* a-InGaZnO4, O atom (bonded to 3 In and 1 Ga; 3.18 Å from the defect) at interstitial H (charge -1; as a hydroxyl; nearest metals Zn at 2.5 Å, Zn at 2.6 Å, In at 2.6 Å, In at 2.8 Å and Ga at 2.9 Å): r2SCAN (remark: such values missed their lab check; a learned potential made the glass; metals trap two of the electrons, and in HSE06 such forms are almost never as stable as charge +1; includes a lasting rearrangement of the glass; the sign means little, as η is near 1) quadrupole coupling C_Q of ¹⁷O 2.19 MHz, field-gradient asymmetry η 0.90